Mg<sub>2</sub>Cd<sub>2</sub>SeS<sub>3</sub> in P-4m2 was studied in r2SCAN+rVV10, where its magnetic moment per atom equals 0.00 μB/atom.